Within RPBE//rev-vdW-DF2, splitting of chemisorbed HCl into chlorine and hydrogen adatoms on Mo(321) pre-covered by chlorine at 9.0 atoms/nm² (1.11 nm² cell) (remark: the layer rearranges into a higher form than its reference, and a lower one may exist; the saddle is mainly another motion than the bond's breaking) is found to have an activation barrier relative to the adsorbed reactant of 1.06 eV, an E_a,rev (from separately adsorbed products) of 1.68 eV and an E_a,app (from the gas-phase reactant) of 1.12 eV.
the reaction HfCpN* → HfN* + (Cp)* on Hf/N-terminated HfN(100) was studied in optB88-vdW//rev-vdW-DF2 (remark: the same calculation in rev-vdW-DF2 missed its lab check; the program warned about an electronic state; DFT didn't follow the whole path), where its activation barrier relative to the adsorbed reactant equals 0.82 eV.
Within r2SCAN+rVV10//rev-vdW-DF2, the reaction Al(CH3CH(CH2)CH3)Cl* → AlCl* + CH3CH(CH2)CH3* on Al/Rh-terminated RhAl(110) (remark: the same calculation in rev-vdW-DF2 missed its lab check) is found to have an activation barrier relative to the adsorbed reactant of 0.34 eV.
Within r2SCAN+rVV10//rev-vdW-DF2, the reaction Ru(C2H5)Cp(CO)2* → Ru(CH3CH)Cp(CO)2* + H* on Ru(0001) precovered with 5.0 O per nm² (1.59 nm² cell) (remark: the same calculation in rev-vdW-DF2 missed its lab check on clean surfaces' barriers) is found to have an activation barrier relative to the adsorbed reactant of 0.43 eV, an E_a,app (from the gas-phase reactant) of -2.17 eV and a transition-state destabilisation relative to the clean surface, both energies referenced to the gas (positive = less stable) of 0.89 eV.
Within optB88-vdW//rev-vdW-DF2, the reaction Cu(dmap)2* → Cu(CH3N(CH3)CH2CH(CH2)O)(dmap)* + H* on Al-terminated θ-CuAl2(001) precovered with 15.9 Al per nm² (1.83 nm² cell, dmap: 1-dimethylamino-2-propoxide) (remark: the same calculation in rev-vdW-DF2 missed its lab check on clean surfaces' barriers; an adsorbed state may be short-lived; the surface itself rearranges; only an estimate, as no saddle converged) is found to have an activation barrier relative to the adsorbed reactant of 2.25 eV.
Within optB88-vdW//rev-vdW-DF2, CHCCHCHC* → CHCHC* + CHC* on TaN(10-11) (ε phase, N-term.) (remark: the same calculation in rev-vdW-DF2 missed its lab check; the barrier may be far too high, as the path may not begin at the reactant's lowest pose) is found to have an activation barrier relative to the adsorbed reactant of 1.34 eV.
Within r2SCAN+rVV10//rev-vdW-DF2, the reaction Mo(NH)(CO)2* → MoN(CO)2* + H* on Mo/N-terminated β-Mo2N(001) (remark: the same calculation in rev-vdW-DF2 missed its lab check) is found to have an activation barrier relative to the adsorbed reactant of 1.00 eV.
HCO* dissociation to CO* + H* at the (111) surface of platinum was studied in optB88-vdW//rev-vdW-DF2 (remark: the same calculation in rev-vdW-DF2 missed its lab check), where its activation barrier relative to the adsorbed reactant equals 0.32 eV.
Within rev-vdW-DF2, cyclo[CH(CH3)CH2CH2CH2CH2]* + * → cyclo[C(CH3)CH2CH2CH2CH2]* + H* over Rh(111) (remark: this method missed its lab check) is found to have an activation barrier relative to the adsorbed reactant of 0.78 eV and an E_a,app (from the gas-phase reactant) of 0.00 eV.
Within rev-vdW-DF2, the reaction AlH2I* → AlH2* + I* on Al/Ni-terminated NiAl(110) (remark: this method missed its lab check) is found to have an activation barrier relative to the adsorbed reactant of 0.05 eV and an E_a,app (from the gas-phase reactant) of -2.04 eV.
Within r2SCAN+rVV10//rev-vdW-DF2, CH3CH2CH3(a) → CH3CHCH3(a) + H(a) on the Al-terminated (110) face of Al3Ti (remark: the same calculation in rev-vdW-DF2 missed its lab check) is found to have an activation barrier relative to the adsorbed reactant of 1.58 eV and an E_a,app (from the gas-phase reactant) of 1.32 eV.
the reaction Al(Me-amd)(C2H5)* → Al(C2H5)* + Me-amd* on Al-terminated RuAl(100) (Me-amd: N,N'-dimethylacetamidinate) was studied in r2SCAN+rVV10//rev-vdW-DF2 (remark: the same calculation in rev-vdW-DF2 missed its lab check), where its activation barrier relative to the adsorbed reactant equals 0.78 eV.
Within rev-vdW-DF2, the decomposition of the HCl adsorbate to Cl and H adatoms on silicon-terminated tetragonal MoSi2(112) (remark: this method missed its lab check) is found to have an activation barrier relative to the adsorbed reactant of 0.21 eV and an E_a,app (from the gas-phase reactant) of -0.06 eV.
Within rev-vdW-DF2, CH3CHNCH3* → CH3CNCH3* + H* on Ni/Si-terminated NiSi(111) (remark: this method missed its lab check) is found to have an activation barrier relative to the adsorbed reactant of 0.67 eV and an E_a,app (from the gas-phase reactant) of -1.56 eV.
Within optB88-vdW//rev-vdW-DF2, the reaction Ti(N(CH3)2)3* → Ti(N(CH3)2)2* + N(CH3)2* on N/Ti-terminated TiN(100) (remark: the same calculation in rev-vdW-DF2 missed its lab check) is found to have an activation barrier relative to the adsorbed reactant of 1.57 eV.
Ir(CH2CHCH2)(CO)3* → Ir(CH2CHCH2)(CO)2* + CO* on Al/Ir-terminated IrAl(110) was studied in optB88-vdW//rev-vdW-DF2 (remark: the same calculation in rev-vdW-DF2 missed its lab check), where its activation barrier relative to the adsorbed reactant equals 0.53 eV and its E_a,app (from the gas-phase reactant) equals -2.97 eV.